{"compound": "aluminum nitride", "system": "complex formed by a N self-interstitial and substitutional Sc on the Al site, charge 0, spin 1/2, about Cs symmetry, nucleus: Al with 5 N at 1.88 to 2.03 Å, 2.01 Å from the atom with the most spin", "method": "DFT-HSE06", "²⁷Al quadrupolar coupling constant [MHz]": 11.6, "EFG asymmetry parameter η": 0.40, "N↑ − N↓ in the atom's Voronoi cell [electrons]": 0.021, "s-orbital spin population in the atom's PAW sphere [electrons]": -0.005, "integrated p spin density inside the atomic PAW sphere [electrons]": -0.005, "atomic d spin population ρd (PAW sphere) [electrons]": 0.017}
{"compound": "corundum (alumina)", "system": "complex formed by substitutional Si on the Al site and substitutional C on the Al site, charge +1, spin 1/2, about C3 symmetry, nucleus: Al with 6 O at 1.82 to 2.17 Å, 3.0 Å from the atom with the most spin, mean of 3 alike", "method": "r2SCAN on HSE06 geometries", "²⁷Al quadrupolar coupling constant [MHz]": 4.88, "N↑ − N↓ in the atom's Voronoi cell [electrons]": 0.003}